First-principles data

Crystal; Space group; Method; Lowest optical phonon at the zone centre (negative if imaginary) [cm⁻¹]
Ba5Zn6; P-6m2; DFT-PBEsol; 40.44
K2AcBiSe4; P2/m, no. 10; PET-MAD-S 1.6 (machine-learned potential); 14.42
Ba2Al3InO8; P3, no. 143; DFT-PBEsol; -79.10
U2N2S; P-3m1, no. 164; MACE-MPA-0 (machine-learned potential); 95.83
Cs2NaYbI6; Fm-3m; SevenNet-0 (machine-learned potential); -32.39
C10H6Br6N2O2; P-1, no. 2; rVV10; 26.87
W2B3; Cmcm, no. 63; DFT-PBEsol; 72.23
AlGaS3; R3m, no. 160; PET-OMAD-S+D3(BJ) (machine-learned potential); -125.8